Task: estimate the HSE06 result for a neutral O vacancy (site 2 of 3) in Sr2AlBiO6 in P21/c (40-atom cell).
Answer: average outward displacement of the defect's nearest neighbors 0.028 Å and maximum host-atom displacement 0.276 Å

Task: estimate the LDA result for stannite Cu₂HgSnSe₄ in I-42m (remark: doubtful: it includes the strain energy of another functional's geometry).
Answer: E_f -0.24 eV/atom

Task: estimate the TM result for Ti6FeIn2 in P-62m.
Answer: DOS within ~0.4 eV of EF 1.181 states/eV per atom

Task: estimate the r2SCAN+SOC result for tetragonal Mg₂LaSi₂ in P4/mmm.
Answer: DOS within ~0.4 eV of EF 0.316 states/eV per atom

Q: What does r2SCAN+rVV10 give for a neutral S vacancy (site 2 of 3) in Ta2W2S3Se5 in P3m1 (36-atom cell)?
A: The average outward displacement of the defect's nearest neighbors is -0.002 Å and the maximum host-atom displacement is 0.077 Å.

Q: What does PBEsol give for tetragonal ZrIr₂In in P4/mmm?
A: The DOS within ~0.4 eV of EF is 0.389 states/eV per atom.

Q: What does PBEsol give for a (111) film of Mn3Rh (about 8 Å thick, with Ir for the outermost Mn) (remark: doubtful)?
A: The DOS within ~0.2 eV of EF is 1.221 states/eV per atom.

Q: What does HSE06 give for trigonal La₆Mn₂InGaS₁₄ in P3 (remark: not the ground state)?
A: The Voigt–Reuss–Hill shear modulus is 28.88 GPa, the modulus of elasticity (Hill average) is 73.43 GPa, the largest on-site spin moment is 4.507 Bohr magnetons, the mixing enthalpy with respect to P63 La₃MnGaS₇ and P63 La₃MnInS₇ is 1.467 meV per atom, the Poisson's ratio from the Hill-averaged bulk and shear moduli is 0.271 and the polycrystalline P-wave velocity is 4.455 km s⁻¹.

Q: What does PBEsol give for the (110) facet of NaCl-type cerium antimonide (6.6 Å thick layer)?
A: The total magnetic moment per atom is 0.47 μ_B/atom.

Task: estimate the HISS result for tetragonal MgMoRh₂ in P4/mmm.
Answer: DOS within ~0.4 eV of EF 0.505 states/eV per atom

Q: What does r2SCAN+D3(BJ)-ATM give for the (11-20) facet of rhombohedral ordered ZnS₀.₇₅Te₀.₂₅ in R3m (9.8 Å thick layer)?
A: The theoretical smallest direct gap is 2.137 eV.

Q: What does LDA give for a sheet of VSn3SSe7 in Cm (1 layer) (remark: doubtful: it includes the strain energy of another functional's geometry)?
A: The E_f is -0.29 eV/atom.

Q: What does r2SCAN give for the (100) facet of orthorhombic Ti₅Sb in Cmmm (12.0 Å thick layer)?
A: The average nearest-neighbor distance ⟨dNN⟩ is 2.782 Å, the slab thickness between the outermost nuclei is 10.33 Å and the minimum interatomic distance is 2.734 Å.

Task: estimate the BLYP+D3 result for a sheet of ordered In₀.₅Ga₀.₅Cl₃ (remark: doubtful: the cell and its end members may not have kept one structure).
Answer: mixing energy relative to isostructural InCl₃ and GaCl₃ sheets 3.069 meV per atom

Q: What does r2SCAN give for the (010) surface of MgMnBi2S4Cl2 in C2/m (5.7 Å film) (remark: not the ground state)?
A: The electron affinity is 4.39 eV.

Task: estimate the HISS result for the (10-10) surface of ScAuIn in P63/mmc (12.4 Å film).
Answer: theoretical VBM–CBM gap 0.00 eV

Task: estimate the PBEsol result for a sheet of AuCoF₆.
Answer: electron affinity 7.29 eV

Task: estimate the PBEsol result for trigonal Ir₂RhCo₃ in P3m1.
Answer: DOS within ~0.2 eV of EF 1.177 states/eV per atom, electron spin polarization in an energy window around EF -27.54 %, Voigt–Reuss–Hill shear modulus 157.9 GPa, modulus of elasticity (Hill average) 399.9 GPa, elastic stiffness constant C11 555.7 GPa and elastic stiffness constant C12 174.7 GPa

Q: What does DD-r2SCANH give for monoclinic In₅GaP₃As₃ in Pm?
A: The theoretical largest gap near EF is 0.855 eV and the theoretical E_LUMO − E_HOMO is 0.855 eV.

Q: What does r2SCAN+SOC give for the (11-20) facet of hexagonal Y₂SnN in P6₃/mmc (8.7 Å thick layer)?
A: The DOS within ~0.2 eV of EF is 0.558 states/eV per atom.

Q: What does r2SCAN give for neutral Va_Al in tetragonal Mg₃Pd₄Al in I4/mmm (32-site supercell, all Δμ = 0 relative to the elemental phases)?
A: The defect formation energy is 2.62 eV.

Task: estimate the r2SCAN+rVV10 result for the (110) facet of orthorhombic YLuS₃ in Cmcm (3.6 Å thick layer).
Answer: theoretical VBM–CBM gap 1.24 eV

Task: estimate the PBEsol+DMFT result for Cr substituting for Mo in MoNiP in Pnma (1 in 8).
Answer: largest long-lived d-shell local moment in the paramagnetic state 2.565 Bohr magnetons and maximum equal-time d-shell moment 3.057 Bohr magnetons

Q: What does PBEsol give for the (100) surface of SnGeSSe in Pmmn (8.0 Å film)?
A: The E_surf is 0.25 J/m2.

Task: estimate the HSEsol result for a neutral O vacancy in SrAgO2 in P4/mmm (32-atom cell).
Answer: DOS within ~0.4 eV of EF 0.125 states/eV per atom

Task: estimate the BEEF-vdW result for neutral Va_Sr in tetragonal SrIrSi in P4/nmm (24-site supercell).
Answer: DOS within ~0.4 eV of EF 0.515 states/eV per atom

Task: estimate the OFR2 result for the (001) surface of NiZnAs in P4/nmm (22.1 Å film).
Answer: DOS within ~0.2 eV of EF 0.522 states/eV per atom

Q: What does LDA give for a neutral S vacancy (site 2 of 3) in Zn8S3Se3Te2 in P3m1 (48-atom cell, from the pure elements) (remark: doubtful: it includes the strain energy of another functional's geometry)?
A: The defect formation energy is 4.41 eV.

Task: estimate the HSE06 result for the (101) facet of tetragonal Ca₅RhPd₄ in P4/mmm (10.3 Å thick layer) (remark: doubtful: it includes the strain energy of another functional's geometry).
Answer: E_surf 0.93 J/m2

Q: What does PBEsol give for As_O (site 3 of 3) in monoclinic ZrSi₂O₆ in C2/c (1 out of 24)?
A: The ΔE_sub is 6.83 eV.

Q: What does vdW-DF give for La_Nb (next to 5 Au and 9 Nb) in tetragonal Nb₃Au₂ in I4/mmm (1 out of 15) (remark: doubtful: it includes the strain energy of another functional's geometry)?
A: The ΔE_sub is 0.94 eV.

Q: What does r2SCAN+rVV10 give for the (10-11) surface of ScCo6Ge6 in P6/mmm (7.5 Å film)?
A: The work function φ is 5.01 eV.